First-principles data

orthorhombic Cs2GaTiBr6 (Immm, #71) was studied in r2SCAN+U+rVV10, where its effective electron mass in the a direction equals 1.9 m0, its m_e*[010] equals 22 m0 and its electron m* (∥ c) equals 32 m0. Within DFT (r2SCAN), monoclinic Ba8RhIn2 (C2/m, #12) is found to have a formation energy of -0.3 eV/atom. Within r2SCAN+rVV10, triclinic C24H32Lu2O22 (P-1, #2) is found to have an energy offset between the first and second valence bands of 0.22 eV. Tl2NpPu2S6 (C2/m) was studied in r2SCAN+rVV10, where its NN Np–S separation equals 2.70 angstrom, its NN Pu–S separation equals 2.77 angstrom and its NN Tl–S separation equals 3.22 angstrom. monoclinic La4AuSeS2 (P2/m, #10) was studied in r2SCAN+rVV10, where its unscreened plasma frequency equals 2.71 eV, its RMS Fermi velocity equals 3.01 ×10⁵ m/s, its figure of merit ρ_0λ equals 22.6 ×10⁻¹⁶ Ω m², its minimum plasma energy ħω_p equals 2.40 eV, its maximum plasma energy ħω_p equals 3.21 eV and its ρλ along the most favorable axis equals 17.1 ×10⁻¹⁶ Ω m². Within DFT (r2SCAN), La2PdPt3Ge4 (P-4m2) is found to have an elastic shear modulus of 43.6 GPa, an elastic modulus of 118 GPa, a Poisson's ratio of 0.35, a mass density of 10.8 g/cm3, a bulk modulus −V(∂P/∂V) of 133 GPa and a universal anisotropy index A^U of 0.56. monoclinic Ba8PdO2 (C2/m, #12) was studied in r2SCAN+rVV10, where its zz component of the O electric-field-gradient tensor in its principal axis system equals -0.75 ×10²¹ V/m², its (V_xx − V_yy)/V_zz at the O site equals 0.37, its magnitude of the O quadrupole coupling constant equals 0.463 MHz and its highest O NQR frequency equals 0.136 MHz. Within DFT (r2SCAN), monoclinic AgTeO3 (P21/m, #11) is found to have a 2p-projected electron count per O site in the occupied bands of 5.0 and an O 2p-band center vs. VBM (occupied states) of -3.66 eV.